{"compound": "interstitial H in amorphous In-Ga-Zn oxide (In:Ga:Zn = 2:1:3)", "method": "r²SCAN", "remark": "a learned potential made the glass; not checked against measurements; the RPA puts such levels lower in energy; some of its traps are shallow in r2SCAN, and may ionise in a larger cell", "standard deviation over sites of the transition level (+1/-1) [eV]": 0.20, "standard deviation over sites of the transition level (+1/-1, after any downhill hop at each charge) [eV]": 0.21}
{"compound": "interstitial H in amorphous In-Zn oxide (In:Zn = 1:3)", "method": "DD-PBE0", "remark": "a learned potential made the glass; not checked against measurements; some of its traps are shallow in r2SCAN, and may ionise in a larger cell", "standard deviation over sites of the transition level (+1/-1) [eV]": 0.21, "standard deviation over sites of the transition level (+1/-1, after any downhill hop at each charge) [eV]": 0.21, "standard deviation over sites of the transition level (+1/-1, counting only the hydride at -1) [eV]": 0.16}
{"compound": "F_O in amorphous In-Ga-Zn-O (In:Ga:Zn = 2:2:1)", "method": "HSE", "remark": "a learned potential made the glass; not checked against measurements; some sites trap no further electrons; some of its traps are shallow in r2SCAN, and may ionise in a larger cell", "standard deviation over sites of the transition level (+1/-1) [eV]": 0.25}
{"compound": "hydrogen interstitial (H_i) in amorphous Ga-Zn oxide with Ga:Zn = 1:1", "method": "DD-PBE0", "remark": "a learned potential made the glass; not checked against measurements", "standard deviation over sites of the transition level (+1/-1, counting only the hydride at -1) [eV]": 0.18}
{"compound": "N_O defect in a-In-Ga-O (In/Ga = 1/1)", "method": "HSE", "remark": "a learned potential made the glass; not checked against measurements, and a related check on crystals missed; a single hole may be bound too weakly", "standard deviation over sites of the transition level (+1/0) [eV]": 0.56, "standard deviation over sites of the transition level (0/-1) [eV]": 0.35, "standard deviation over sites of the transition level above valence band (+1/0) [eV]": 0.59, "standard deviation over sites of the transition level above valence band (0/-1) [eV]": 0.33}
{"compound": "F_O in amorphous In-Ga-Zn-O (In:Ga:Zn = 1:3:2)", "method": "HSE06 (relaxed in HSE06)", "remark": "a learned potential made the glass; not checked against measurements; some of its traps are shallow in r2SCAN, and may ionise in a larger cell", "standard deviation over sites of the transition level (+1/-1) [eV]": 0.16}
{"compound": "an O vacancy holding two H in amorphous In-Ga-Zn oxide (In:Ga:Zn = 10:1:1)", "method": "HSE06 (relaxed in HSE06)", "remark": "a learned potential made the glass; not checked against measurements; the RPA puts such levels lower in energy", "standard deviation over sites of the transition level (+2/0) [eV]": 0.18, "standard deviation over sites of the transition level (+2/0, after any downhill hop at each charge) [eV]": 0.26}
{"compound": "oxygen vacancy occupied by one hydrogen atom in low-density amorphous InGaZnO₄ (ρ = 5.53 g/cm³)", "method": "r²SCAN", "remark": "a learned potential made the glass; not checked against measurements; the RPA puts such levels lower in energy; some of its traps are shallow in r2SCAN, and may ionise in a larger cell", "standard deviation over sites of the transition level (+1/-1) [eV]": 0.28, "standard deviation over sites of the transition level (+1/-1, after any downhill hop at each charge) [eV]": 0.24}